DFT (r2SCAN) predicts that CuBSe$_{2}$ (Pna2$_{1}$) has a mean Bader basin volume (Cu) of 14.1 Å³, a mean Bader basin volume (B) of 7.2 Å³ and a mean Bader basin volume (Se) of 23.3 Å³. DFT (r2SCAN) gives zinc-blende beryllium polonide a bulk modulus of 51 GPa. r²SCAN+U predicts that AgNiO(AsO$_{4}$) (P-1) has a bulk modulus of 76 GPa. DFT (r2SCAN) gives AgMg$_{2}$AlS$_{4}$ (I-42m) an energy of formation of -1.29 eV/atom.